Computed values

At the HSE06 hybrid DFT level, WOSe [P-6m2] (remark: doubtful: the step to a band edge, which was taken from another method's bands, may not hold here) shows a theoretical energy gap between occupied and unoccupied states of 0.000 eV.